DFT results

clean GaN(0001)-2×2 with Ga adatoms, reaction Al(CH3)3(g) → Al(CH3)2* + CH3* (dissociative adsorption; Al(CH3)2 goes to the Ga rest atom and CH3 to the Ga adatom) at an adatom and the nearest rest atom (bare Ga and bare Ga), 1.05 nm² cell by HSE06-D3(BJ)//r2SCAN+rVV10 (remark: r2SCAN+rVV10 missed its lab check on barriers; a higher saddle may lie on the way; the saddle covers only a later part of the step) => activation energy from the start of the reaction path 0.02 eV, ETS relative to separated reactants -2.00 eV, reverse barrier height Eb,rev 0.34 eV, overall barrier height, largest energy difference between any state and a later, higher one 0.02 eV
S at the coincidence interface of Ir(111) with Ti-terminated TiN(111), one solute atom per 1.02 nm², matched at 16:13 surface cells, rotated by 13.9°, TiN strained by 0.8% and 0.8% by r2SCAN (remark: not checked against measurements; an idealized interface, with no sites tried inside the TiN; the conductor would break within itself first) => solute free-surface segregation energy, Ir fracture surface vs bulk Ir substitutional site (negative if favourable) -5.03 eV
3C-silicon carbide, cobalt replacing silicon by r2SCAN => unpaired-spin count for q = +1 0.0, unpaired-spin count for q = 0 1, local magnetic moment on the Co atom in charge state 0, within its PAW sphere 0.78 μB
AbBcA BaCcB-stacked α-In2Se3 bilayer with the fourfold-coordinated sides facing outward, biaxial strain of +1%, stacking sequence read from the bottom up, capital letters denote anions by optB86b-vdW (remark: not checked against measurements) => out-of-plane potential difference (top minus bottom, in vacuum) 31.4 mV, interlayer shear mode (SM) frequency for rigid layers 13.4 cm⁻¹, layer-breathing mode (LBM) frequency for rigid layers 22.2 cm⁻¹, ΔV (electrostatic potential averaged over atomic sites, top layer − bottom layer) 32.1 mV
ring opening of adsorbed cyclo[CCCCHCH] to CCHCHCC* on Ru(10-15) by harmonic transition-state theory on r2SCAN+rVV10//rev-vdW-DF2 (remark: the same calculation in rev-vdW-DF2 missed its lab check on barriers) => log10 k_fwd (s⁻¹) at 200 °C 11.3, log10 k_fwd (s⁻¹) at 300 °C 11.7, log10 k_fwd (s⁻¹) at 400 °C 11.9, common logarithm of the rate constant of the back reaction in s⁻¹ at 300 °C 0.5
alpha-quartz silica in P3221, selenium replacing oxygen, spin-polarized, total moment 1 μB at charge state -1 and 0 μB at charge state -2, not the lowest-energy structure but a metastable one at charge state -2 by DD-r2SCAN (remark: one charge is never the lowest (negative U); it has rearranged away from the named sites) => ε(−1/−2) − Ev 9.54 eV, Ec − ε(−1/−2) 1.04 eV
Al(111)/wz-Zn0.67Mg0.33O(0001)/Al(111) heterostructure under short-circuit conditions, 8 cation planes thick, ordered alloy with zigzag chains of the rarer cation, fcc Al strained to fit the film, single domain by RPBE on r2SCAN+rVV10 geometries (remark: the same calculation in r2SCAN+rVV10 missed its lab check; an electrode reconstructed; an interface reacted; carriers spilled into the film in r2SCAN+rVV10, so barriers and fields reflect a pinned band edge, not the interface; includes any change in the interface's bonding) => electron barrier with polarization pointing away from the electrode minus that with it pointing toward the electrode 0.05 eV
H2S adsorbed on fluorinated α-Al2O3(0001) with 5.1 terminal F and 5.1 bridging F per nm², adsorbed as the whole molecule, 0.73 per square nanometre by r2SCAN+rVV10 => adsorption-induced deformation energy of the surface 0.72 eV, adsorbate contribution to the deformation energy 0.00 eV, interaction energy of the deformed adsorbate and surface -1.41 eV, ΔEc,nl on adsorption (nonlocal dispersion term) -0.18 eV, ΔZPVE upon adsorption 0.10 eV, maximum harmonic frequency of the adsorbate 2686 cm⁻¹
aqueous cleavage of the Hf-N bond of Hf(NH2)3-NHHf(NH2)3 (a cluster model of a nitrogen-rich nitride of Hf) by HF with H3O⁺, with 3 extra waters treated explicitly, 1 mol L⁻¹ preassembled etchant, metal first coordinates the incoming group by ωB97M-V/SMD//B3LYP-D4 (remark: this method missed its lab check; the change with temperature is unreliable; the metal has fewer neighbors than in many solids, so may react far more easily than its film; the metal may hold too few waters; ωB97M-V's barriers on metals are below measured ones; forms with a further bridge, which can be much lower, were left out) => activation free energy at 80 °C (largest rise from the reactants or any earlier minimum) 43.5 kJ mol⁻¹, decadic logarithm of the Eyring–Polanyi rate per bond in s⁻¹ at 80 °C with the pre-formed etchant complex at 1 mol dm⁻³ 6.4
SiI* + H* → HI* + Si* on tetragonal MoSi2 (112), Si-terminated surface by harmonic transition-state theory on RPBE//rev-vdW-DF2 (remark: only an estimate, as no saddle converged) => log10 of the reverse rate constant in s⁻¹ at 300 °C, per site at unit coverages 10.8
isolated Pt atom on a suspended pristine 1T-PtSe2 monolayer by HSE06+rVV10 on r2SCAN+rVV10 geometries (remark: the same calculation in r2SCAN+rVV10 missed its lab check; a lower state that displaces an atom of the sheet isn't counted) => binding energy at the most stable site, relative to the free atom (positive = bound) 3.18 eV
isolated slab with 8 metal-atom layers built from bulk P21/c Hf0.5Zr0.5O2 in the (011) orientation, Hf and Zr ordered on alternate planes, bare slab with its in-plane cell relaxed, areas taken before relaxation by r2SCAN+rVV10 (remark: not checked against measurements) => surface energy σ (mean of both faces) 1.9 J/m2, total energy relative to the bulk m-phase (P21/c) 546.9 meV per cation, abs. face-to-face vacuum-level offset 0.01 eV